aluminum nitride (AlN), W dopant on an Al site, charge -1, spin 2, about Cs symmetry, nucleus: Al with 4 N at 1.85 to 1.90 Å, 3.17 Å from the atom with the most spin, mean of 2 alike
functional: r2SCAN on HSE06 geometries
remark: sensitive to the k-mesh; the sign means little, as η is near 1
quadrupole coupling constant C$_Q$(²⁷Al): 3.18 MHz

alpha-aluminum oxide (R$\bar{3}$c), N dopant on an O site neighboring a Cl dopant on an O site, charge +1, spin 1/2, about C1 symmetry, nucleus: Al with 5 O at 1.87 to 1.99 Å and 1 N at 1.93 Å, 1.93 Å from the atom with the most spin
functional: HSE06
quadrupole coupling constant C$_Q$(²⁷Al): -4.28 MHz
asymmetry of the EFG tensor: 0.54
Voronoi spin population of the atom: 0.002 electrons
s-orbital spin population in the atom's PAW sphere: -0.002 electrons
site-projected net spin of p character (PAW sphere): -0.003 electrons
d-orbital spin population in the atom's PAW sphere: 0.001 electrons